Computed values

According to HSE06+D3, AlZnON (Pmc2_1, no. 26) has a magnetic moment of 0.00 μB/atom. According to r2SCAN meta-GGA, copper germanide (Pm-3m, no. 221) has a formation energy of 0.03 eV/atom. According to r2SCAN meta-GGA, the lithium lutetium telluride LiLuTe2 (P3m1, no. 156) has a bulk modulus of 32 GPa. According to r2SCAN meta-GGA, the titanium niobium nitride Ti4NbN4 (C2/m, no. 12) has a density of 5.79 g/cm³, an energy above competing phases of 110 meV/atom, a cohesive energy of 6.56 eV/atom and a states at Fermi level of 0.48 per eV per atom. At the r2SCAN meta-GGA level, SmInS3 (Pmc21) shows a lattice thermal conductivity along a at 300 K by the Boltzmann equation in r2SCAN of 4.00 W/(m K), a lattice thermal conductivity along b at 300 K by the Boltzmann equation in r2SCAN of 1.72 W/(m K), a lattice thermal conductivity along c at 300 K by the Boltzmann equation in r2SCAN of 2.97 W/(m K), a free path beyond which half of the heat is carried at 300 K by the Boltzmann equation in r2SCAN of 36.4 nm, a mean lattice thermal conductivity with one isotope of each element at 300 K by the Boltzmann equation in r2SCAN of 2.92 W/(m K) and a share of the heat-carrying phonons' scattering that is by four-phonon collisions at 300 K by the Boltzmann equation in r2SCAN of 6.5 %. According to r2SCAN meta-GGA, the (11-21) surface of Nb2Co3Ga (P63/mmc) has a surface energy of 2.57 J/m2. According to r²SCAN+rVV10, the (100) facet of ordered Hg0.25Zn0.75Se (Pmn2_1, no. 31) has a surface energy of 0.43 J/m2. At the r²SCAN+rVV10 level, CaAg6Ge2 (P-3m1) shows a density of 8.17 g/cm³, an energy above competing phases of 86 meV/atom, a cohesive energy of 3.37 eV/atom and a states at Fermi level of 0.26 per eV per atom. At the DFT (PBEsol) level, intermetallic Mg5Au4Bi (P4/mmm, no. 123) shows a bulk modulus of 75 GPa. According to r2SCAN meta-GGA, the (01-11) facet of indium telluride In2Te (P-3m1, no. 164) has a work function of 3.72 eV. According to r2SCAN meta-GGA, the (101) facet of barium ditelluride (I4/mcm, no. 140) has a surface energy of 0.38 J/m2. At the HSE06 hybrid DFT level, SrAlO4B (Cccm, no. 66) shows a lattice thermal conductivity along a at 300 K by the Boltzmann equation in HSE06 of 1.65 W/(m K), a lattice thermal conductivity along b at 300 K by the Boltzmann equation in HSE06 of 1.04 W/(m K), a lattice thermal conductivity along c at 300 K by the Boltzmann equation in HSE06 of 3.03 W/(m K), a free path beyond which half of the heat is carried at 300 K by the Boltzmann equation in HSE06 of 3.3 nm, a mean lattice thermal conductivity with one isotope of each element at 300 K by the Boltzmann equation in HSE06 of 1.93 W/(m K) and a share of the heat-carrying phonons' scattering that is by four-phonon collisions at 300 K by the Boltzmann equation in HSE06 of 28.9 %.